| formula | space group | theory | result |
|---|---|---|---|
| Cr2AsP | Pmmn | r2SCAN | elastic constant C11 195 GPa; elastic constant C12 82.5 GPa; elastic constant C13 51.6 GPa; elastic constant C22 172 GPa; elastic constant C23 86.9 GPa; elastic constant C33 152 GPa |
| Hf6IrBi2 | P-62m | r2SCAN | mean interband ε″ (800–2500 nm) 31 |
| Sc2OSe2 | Ibam, no. 72 | r2SCAN | per-atom electron population of the occupied Sc(3d) states 1.4; band center ε_3d − E_VBM of occupied Sc states -3.50 eV; per-atom electron population of the occupied O(2p) states 4.9; band center ε_2p − E_VBM of occupied O states -4.96 eV; per-atom electron population of the occupied Se(4p) states 4.7; band center ε_4p − E_VBM of occupied Se states -2.92 eV |
| C12H7Cl2NO6 | Pc, no. 7 | r2SCAN+rVV10 | atomic volume 10.8 Å³/atom |
| intermetallic Fe4Pd3Pt2 | C2/m, no. 12 | r2SCAN | Pt magnetic moment 0.42 μ_B |
| intermetallic Zn3Ga13 | Cm, no. 8 | r2SCAN | mean Bader charge on zinc atoms 0.01 e; mean Bader charge on gallium atoms 0.00 e |
| Ba2CaSnSe4 (barium calcium tin selenide) | P2/m, no. 10 | r2SCAN+rVV10 | conduction-band density-of-states effective mass 0.75 mₑ; effective density of states at the conduction band edge at room temperature 1.6e+19 per cm³; ΔE to next CB 0.00 eV; m_h* 0.69 mₑ; valence-band density-of-states effective mass 1.0 mₑ; effective density of states at the valence band edge at room temperature 2.7e+19 per cm³ |
| intermetallic BaPdZn2 | R3m, no. 160 | r2SCAN | atomic volume 24.3 Å³/atom |
| praseodymium hexaboride | Pm-3m, no. 221 | r2SCAN | bulk modulus K 182 GPa |
| Sc3Si2 (scandium silicide) | P4/mbm, no. 127 | r2SCAN | orbital-resolved DOS at E_F for Sc 3d (eV⁻¹ per Sc atom) 0.97; orbital-resolved DOS at E_F for Si 3p (eV⁻¹ per Si atom) 0.21 |
| Cs2CaFeI6 (cesium calcium iron iodide) | C2/m, no. 12 | r2SCAN+U+rVV10 | atomic volume 41.4 Å³/atom |
| intermetallic DyPtAl | Pnma, no. 62 | r2SCAN | interband contribution to ε_2 at 0.5 eV 44; interband contribution to ε_2 at 0.75 eV 44; interband contribution to ε_2 at 1 eV 43; interband contribution to ε_2 at 1.25 eV 35; interband contribution to ε_2 at 1.5 eV 25; interband contribution to ε_2 at 2 eV 15 |
| Zr2ON2 | P1 | r2SCAN + SOC | spin splitting of the valence band 6 meV; conduction-band spin splitting Δ_c 0.00 meV |
| intermetallic BaLa2Mg3 | P4/mmm, no. 123 | r2SCAN | electric field gradient V_zz at Ba -8.53 ×10²¹ V/m²; η_Q(Ba) 0.00; magnitude of C_Q(Ba) 48.7 MHz; highest ν_NQR(Ba) 24.3 MHz; electric field gradient V_zz at La 3.88 ×10²¹ V/m²; η_Q(La) 0.00 |
| BaMg2Zn2Ge2 (barium magnesium zinc germanide) | R-3m, no. 166 | r2SCAN | mean Bader charge on barium atoms 1.22 e; mean Bader charge on magnesium atoms 1.55 e; mean Bader charge on zinc atoms -0.58 e; mean Bader charge on germanium atoms -1.57 e |
| PbHgPuBr6 (lead mercury plutonium bromide) | P312, no. 149 | r2SCAN+rVV10 | conduction-band density-of-states effective mass 3.1 mₑ; effective density of states at the conduction band edge at room temperature 1.4e+20 per cm³; gap to the next-higher conduction band in the same spin channel 0.51 eV; m_h* 3.9 mₑ; valence-band density-of-states effective mass 5.5 mₑ; effective density of states at the valence band edge at room temperature 3.2e+20 per cm³ |